Computed values

(120)-oriented Sn(PO$_{4}$)(OH)·H$_{2}$O surface (P2$_{1}$/c) by DFT (r2SCAN) -> specific surface energy 0.44 J/m²